| formula | space group | case | method | me* [m_e] |
|---|---|---|---|---|
| ordered Ba0.5Ca0.5F2 | P4/mmm | (001) plane strained biaxially by +1% | DFT (LDA) | 0.60 |